{"compound": "gas-phase ion-pair formation e⁻ + ZrMeCl2 → ZrMeCl⁺ + Cl⁻ + e⁻", "method": "ωB97M-V//ωB97X-D3(BJ)", "remark": "not checked against measurements", "thermochemical threshold at 0 K [eV]": 8.44}
{"compound": "a-InGaZnO4 with an OH site density of 6.9 sites/nm²", "system": "bis(ethylcyclopentadienyl)ruthenium adsorbed on a full inhibitor layer of (dimethylamino)trimethylsilane (bound by SiMe3(NMe2) + H* → SiC3H9* + C2H7N; 3.4 per nm²), 1.16 nm² cell", "method": "transition-state theory on rev-vdW-DF2//r2SCAN+rVV10", "remark": "not checked against measurements; crowded by its periodic images; one patch of a glass that a learned potential made; the slab has a lower form; with estimated vibrations", "Arrhenius activation energy for molecular desorption (250 °C) [eV]": 0.55, "decadic logarithm of the molecular desorption rate constant in s⁻¹ at 150 °C": 11.6, "decadic logarithm of the molecular desorption rate constant in s⁻¹ at 250 °C": 12.9}
{"compound": "gallium monoarsenide", "system": "nearest-neighbor O_As–v_Ga pair, charge 0, spin 1, about Cs symmetry, nucleus: O with 3 Ga at 2.00 Å, part of the defect, 4.43 Å from the atom with the most spin", "method": "r2SCAN on HSE06 geometries", "remark": "in a test radical the isotropic part was over 25% off the all-electron value", "¹⁷O A_iso [MHz]": -0.19, "axial component of the ¹⁷O hyperfine tensor, (A∥ − A_iso)/2 [MHz]": 0.15}
{"compound": "CH4 on mono-F-terminated Si(100)-(2×1), both dimer atoms carrying one F each", "system": "coverage 0.85 per nm², intact", "method": "RPBE-D3//r2SCAN+rVV10", "remark": "not checked against measurements", "adsorption energy (negative if bound) [eV]": -0.08}
{"compound": "one Mo atom on free-standing pristine monolayer 1T-HfSe2", "method": "RPBE on r2SCAN+rVV10 geometries", "remark": "not checked against measurements", "permeation barrier across the sheet, referenced to the landing site [eV]": 1.76}
{"compound": "Pca2_1 ZrO2:Ce (6.25% of cation sites) with the dopants placed in successive adjacent cation planes perpendicular to the polar phase's c axis", "system": "stress-free, Zr30Ce2O64 cell, single domain, axis 1 the long one and 3 along the polarization as counted from fluorite", "method": "PBEsol", "remark": "not checked against measurements", "C44 [GPa]": 79, "C55 [GPa]": 78, "C66 [GPa]": 114}
{"compound": "gas-phase dissociative ionization e⁻ + AuMe(NH3) → AuMe⁺ + NH3 + 2 e⁻", "method": "r2SCAN-D4//ωB97X-D3(BJ)", "remark": "not checked against measurements", "thermochemical threshold at 0 K [eV]": 10.73}
{"compound": "AgAuZn2", "space_group": "Fm-3m", "system": "r2SCAN structure", "method": "r2SCAN + Boltzmann transport with a constant mean free path", "remark": "not checked against measurements", "Δρ⊥/ρ0 (orbital, averaged over three axes, Bλ = 100 T·nm) [%]": 0.54, "Δρ⊥/ρ0 (orbital, averaged over three axes, Bλ = 1000 T·nm) [%]": 19, "three-axis-averaged longitudinal orbital magnetoresistance at Bλ = 100 T·nm [%]": 0.24, "three-axis-averaged longitudinal orbital magnetoresistance at Bλ = 1000 T·nm [%]": 9.5}
{"compound": "Nb at the Mo(110)/TiN(001) coincidence interface", "system": "one solute atom per 0.84 nm², matched at 12:10 surface cells, rotated by 26.2°, TiN strained by -1.9% and -4.1%", "method": "PBEsol", "remark": "the same calculation in r2SCAN missed its lab check; an idealized interface, with no sites tried inside the TiN; the fracture surfaces are metastable", "Rice-Wang change in work of separation per solute atom, solute on the TiN fracture surface (negative if embrittling) [eV]": 4.82}
{"compound": "freestanding ZrO2 membrane with (110) faces and 5 cation layers, derived from the monoclinic P21/c polymorph", "system": "bare", "method": "HSE06 on r2SCAN+rVV10 geometries", "remark": "not checked against measurements", "specific surface energy (mean of both faces) [J m-2]": 1.59, "energy measured from that of the bulk P21/c monoclinic structure [meV per cation]": 764.0, "absolute difference in E_vac between the top and bottom surfaces [eV]": 0.03}
{"compound": "a-HfO2 with an OH site density of 6.7 sites/nm²", "system": "tetrakis(ethylmethylamido)hafnium adsorbed on a full inhibitor layer of acetylacetone (enol) (bound by Hacac + OH* → C5H7O2* + H2O; 3.3 per nm²), 1.19 nm² cell, gas at 10 Pa", "method": "transition-state theory on optB88-vdW//r2SCAN+rVV10", "remark": "not checked against measurements; crowded by its periodic images; one patch of a glass that a learned potential made; with estimated vibrations", "log10 of the equilibrium site occupancy (fraction of sites) by the intact molecule at 250 °C, neglecting reactions": -7.1}
{"compound": "TiSi2", "space_group": "Fddd", "system": "dissolved Ga, rich limits set by the pure elements or spontaneous vacancies, ignoring other compounds", "method": "optB86b-vdW on r2SCAN geometries", "remark": "not checked against measurements", "equilibrium interstitial diffusion activation energy Q in the Ti-rich limit, measured from its lowest-energy site [eV]": 3.50, "equilibrium interstitial diffusion activation energy Q in the Si-rich limit, measured from its lowest-energy site [eV]": 2.67}